Simulation summary

| crystal | symmetry | measured | method | remark | energy of formation [eV per atom] |
|---|---|---|---|---|---|
| PtCoSi4 | R-3m, #166 | - | GGA-PBE | - | -0.46 |
| CdAgCu | Cmcm, #63 | - | PET-OMat-S (machine-learned potential) | - | 0.05 |
| Cs2Mg2Br3I3 | Pm | - | PET-OMat-S (machine-learned potential) | - | -1.60 |
| wurtzite InN | P63mc | formation enthalpy = -0.104 eV/atom (298 K) | revPBE+D3(BJ) | doubtful: it includes the strain energy of another functional's geometry | -0.06 |